Formula; Symmetry; Case; Method; Remark; Result
MgZr6Al; P4/mmm; -; WC; -; density of states within about 0.2 eV of the Fermi level 0.838 states/eV per atom
Na2TiCrSe4; P2/m; -; r²SCAN+SOC; doubtful; density of states within about 0.2 eV of the Fermi level 0.379 states/eV per atom
PtCdAg2; P4mm; -; DFT-HSE06; -; "density of states within about 0.2 eV of the Fermi level 0.241 states/eV per atom; mean Fermi velocity 11.85 10⁵ m/s"
MgGa3; P4/mmm; -; TM; -; "density of states within about 0.2 eV of the Fermi level 0.342 states/eV per atom; mean Fermi velocity 12.82 10⁵ m/s"
vanadium monosulfide (VS); P-6m2; lattice fixed to that of TiS; TM; -; "density of states within about 0.2 eV of the Fermi level 0.933 states/eV per atom; mean Fermi velocity 2.983 10⁵ m/s"
LuTiSi; P4/nmm; lattice fixed to that of LuTiGe; DFT (LDA); -; density of states within about 0.2 eV of the Fermi level 0.911 states/eV per atom
ZnPd2Cu; Fm-3m; -1.6% (110) biaxial strain; DFT (LDA); -; "density of states within about 0.2 eV of the Fermi level 0.171 states/eV per atom; mean Fermi velocity 9.616 10⁵ m/s"
HfSeTe; P3m1; +1% (0001) biaxial strain; rVV10; -; "density of states within about 0.2 eV of the Fermi level 0.146 states/eV per atom; energy relative to the unstrained cell 1.544 meV/atom; mean in-plane stress, positive in tension 0.924 GPa"